Computed values

Hg4Te3Se in P-43m, no. 215 was studied in r2SCAN meta-GGA, where its lattice constant a equals 6.483 Å.
An Y substitutional on Mg (site 1 of 3) in Zn5Mg3O8 in P3m1, no. 156 (1 in every 9 substituted) was studied in DFT (PBEsol), where its lattice constant a equals 3.306 Å, its unit-cell parameter c equals 20.47 Å, its average distance from the dopant site to its 4 nearest neighbors equals 2.148 Å and its ΔV/V (per-atom volumes) equals 2.112 %.
A Ti substitutional on Zr in rocksalt ZrN (1 in every 16 substituted) was studied in DFT (PBE), where its lattice constant a equals 4.578 Å, its average distance from the dopant site to its 6 nearest neighbors equals 2.246 Å and its ΔV/V (per-atom volumes) equals -1.144 %.
tetragonal rutile VO2 was studied in DFT (PBE), where its lattice constant a equals 4.590 Å and its unit-cell parameter c equals 2.843 Å. As measured, VO2 (P42/mnm) has a = 4.53, c = 2.869 Å (rutile, tetragonal high-temperature phase).
An As substitutional on Te (site 4 of 4) in MoSeTe in Cm, no. 8 (25% As-doped) was studied in rev-vdW-DF2, where its lattice constant a equals 27.14 Å, its lattice parameter b equals 3.405 Å, its unit-cell parameter c equals 5.872 Å, its average distance from the dopant site to its 3 nearest neighbors equals 2.522 Å and its ΔV/V (per-atom volumes) equals -3.710 %.
Within DFT (PBEsol), an As substitutional on Ge in Ti3C2Ge MAX phase (1 in every 8 substituted) is found to have a lattice constant a of 3.067 Å, a unit-cell parameter c of 17.68 Å, an average distance from the dopant site to its 12 nearest neighbors of 2.890 Å and a ΔV/V (per-atom volumes) of -0.105 %.
Within r2SCAN meta-GGA, a Br substitutional on Te (site 2 of 2) in Cd6SSe3Te2 in P3m1, no. 156 (1 in every 6 substituted) is found to have a lattice constant a of 4.417 Å, a unit-cell parameter c of 21.73 Å, an average distance from the dopant site to its 4 nearest neighbors of 2.938 Å and a ΔV/V (per-atom volumes) of 0.790 %.
Within DFT (PBEsol), Ag substituting for Si in SnSiO4 in Cmmm (1 in 4) is found to have a lattice constant a of 6.372 Å, a lattice parameter b of 6.483 Å, a unit-cell parameter c of 3.033 Å, an average distance from the dopant site to its 6 nearest neighbors of 2.072 Å and a ΔV/V (per-atom volumes) of 4.917 %.
Within r2SCAN+D3(BJ), Hf2SSe3 in P-3m1, no. 164 is found to have a lattice constant a of 7.423 Å, a unit-cell parameter c of 6.146 Å, a density of 7.090 g cm⁻³, a mean distance to the closest neighbouring atom of 2.610 Å and an average interlayer spacing of 6.146 Å.
Within DFT (PBE), Sb substituting for Ge in GeSi3C3Sn in P3m1 (1 in 4) is found to have a lattice constant a of 3.306 Å, a unit-cell parameter c of 12.28 Å, an average distance from the dopant site to its 4 nearest neighbors of 2.656 Å and a ΔV/V (per-atom volumes) of 1.338 %.
A Ga substitutional on Hg in montroydite (HgO) (1 in every 16 substituted) was studied in r2SCAN+D3(BJ), where its lattice constant a equals 6.716 Å, its lattice parameter b equals 5.352 Å, its unit-cell parameter c equals 3.523 Å, its average distance from the dopant site to its 2 nearest neighbors equals 1.845 Å and its ΔV/V (per-atom volumes) equals -2.632 %.
AlB2N3 in I-4m2, no. 119 was studied in DFT (PBEsol), where its lattice constant a equals 2.707 Å, its unit-cell parameter c equals 11.92 Å, its density equals 3.446 g cm⁻³, its mean distance to the closest neighbouring atom equals 1.645 Å and its shortest interatomic distance equals 1.607 Å.
Within DFT (PBE), NiHfSi in I-4m2, no. 119 (biaxially strained by -0.75% in the ordered crystal's own (001) plane) is found to have a lattice constant a of 4.059 Å and a unit-cell parameter c of 5.816 Å.
Within r2SCAN meta-GGA, Si substituting for Al in RuAl2 in Fddd (3.12% Si) is found to have a lattice constant a of 4.700 Å, a lattice parameter b of 7.978 Å, a unit-cell parameter c of 8.778 Å, an average distance from the dopant site to its 10 nearest neighbors of 2.613 Å and a ΔV/V (per-atom volumes) of -0.211 %.
Within r2SCAN+D3(BJ), an Au substitutional on Mg in ZnMgCl4 in P-4m2, no. 115 (1 in every 4 substituted) is found to have a lattice constant a of 3.698 Å, a unit-cell parameter c of 10.80 Å, an average distance from the dopant site to its 4 nearest neighbors of 2.514 Å and a ΔV/V (per-atom volumes) of -0.163 %.
Within DFT (PBEsol), GeSi3O8 in Immm, no. 71 is found to have a lattice constant a of 5.465 Å, a lattice parameter b of 5.994 Å, a unit-cell parameter c of 6.043 Å, a density of 4.779 g cm⁻³, a mean distance to the closest neighbouring atom of 1.779 Å and a shortest interatomic distance of 1.763 Å.